{"compound": "Ag3La4Sn(100)", "space_group": "I4/mmm, tetragonal", "system": "10.8 Å film", "method": "PET-OMat-S (machine-learned potential)", "γ_surf [J m-2]": 0.61}
{"compound": "lanthanum orthoantimonate(001)", "space_group": "C2/c, monoclinic", "system": "8.2 Å film", "method": "PBEsol", "γ_surf [J m-2]": 1.07}